First-principles data

We ran r2SCAN+rVV10 on a full inhibitor layer of iodoethane (bound by EtI → C2H5* + I*) on Mo(110) (clean surface) (inhibitor coverage 2.6 nm⁻² (molecules), 1.54 nm² cell) and found that its largest opening diameter after removal of the most weakly bound molecule is 4.2 angstrom, its fractional surface coverage by the molecules' van der Waals spheres is 0.79, its largest pinhole diameter is 2.0 angstrom and its ⟨z$_{top}$⟩ of the adsorbed molecules relative to the surface is 3.4 angstrom.